{"formula": "LuFCl2", "sg": "C2/c, #15", "xc": "r2SCAN", "min. Cl–1NN distance [Å]": 2.740, "first-shell Cl bond distance (max.) [Å]": 3.401}